Simulation summary

C4TaTi3 (space group #221) / r²SCAN (remark: without LO-TO splitting) / top zone-centre optical mode 646 cm⁻¹